Computed values

rev-vdW-DF2 run on CH3CH2OH adsorbed on Mo(110) precovered with 1.1 PhMe per nm², 1.75 nm² cell (remark: this method missed its lab check on clean surfaces; the clean surface's cell may differ in width) finished: ΔΔE_ads vs. clean surface (positive = weaker binding) = 0.09 eV
RPBE//rev-vdW-DF2 run on chd adsorbed on Ir(111) precovered with 1.9 (EtCp) per nm², 1.61 nm² cell, chd: 1,3-cyclohexadiene (remark: the same calculation in rev-vdW-DF2 missed its lab check on clean surfaces; the clean surface's cell may differ in width) finished: ΔΔE_ads vs. clean surface (positive = weaker binding) = 0.48 eV
rev-vdW-DF2 run on NH₃ adsorbate on Ru(101̄5) predosed with 1.2 dmbd per square nanometre, 1.69 nm² cell, dmbd: 2,3-dimethylbutadiene (remark: this method missed its lab check on clean surfaces; the clean surface's cell may differ in width) finished: ΔΔE_ads vs. clean surface (positive = weaker binding) = 0.14 eV
RPBE//rev-vdW-DF2 run on CHOH on EtCp-precovered Rh(111) (1.9 EtCp/nm²), simulation cell of 1.57 nm² in the surface plane (remark: the same calculation in rev-vdW-DF2 missed its lab check on clean surfaces; the clean surface's cell may differ in width) finished: ΔΔE_ads vs. clean surface (positive = weaker binding) = -0.12 eV
RPBE//rev-vdW-DF2 run on SiH₂CH₃/CoSi(100) (Co/Si termination, acac precoverage 2.6 × 10¹⁴ cm⁻²), 1.56 nm² cell, acac: acetylacetonate (remark: the same calculation in rev-vdW-DF2 missed its lab check on clean surfaces; the clean surface's cell may differ in width) finished: ΔΔE_ads vs. clean surface (positive = weaker binding) = 1.38 eV